| formula | system | functional | remark | ΔE_B(Zn 2p3/2) relative to the substrate line [eV] |
|---|---|---|---|---|
| ZnO(0001) (wurtzite, hydroxylated, 5.6 bridging OH/nm²) | surface Zn atom (bonded to 3 O; 1.4 Å below the adsorbate-free surface's top heavy atom) beside intact adsorbed SiH4, 0.92 nm⁻² coverage | HSE06 ΔSCF on r2SCAN+rVV10 geometries | its lab check passed, but had no case like this; the slab has an unscreened polarization field; the slab's own field lowers the top's lines by roughly 0.2 eV against the substrate's; at best metastable, as a reacted form is lower; a bond of the surface opens | 0.55 |